transition-state theory on HSE06-D3(BJ)//r²SCAN+rVV10 predicts that the reaction [C4H10O3P]* + Ru(PhEt)(Et-chd) → [C4H10O3P]Ru(PhEt)* + Et-chd (Ru(PhEt)(Et-chd) = (1-ethyl-1,4-cyclohexadiene)(ethylbenzene)ruthenium) at a full inhibitor layer of butylphosphonic acid (bound by BuPO3H2 + OH* → PC4H10O3* + H2O; 3.4 per nm²), less one molecule per cell, on a-SiO2 (4.1 OH/nm²) (A = 1.45 nm², P = 10 Pa) (remark: not checked against measurements; from a constrained structure, not a true saddle; one patch of a glass that a learned potential made; the constraint may raise the top; the products lie above the transition state; the slab has a lower form; with estimated vibrations) has a Arrhenius activation energy of the reaction from the adsorbed state (250 °C) of 2.64 eV, a log10 of the rate constant of the reaction from the adsorbed state in s⁻¹ (250 °C) of -12.5 and a log10 of the reaction probability per collision (250 °C) of -22.3.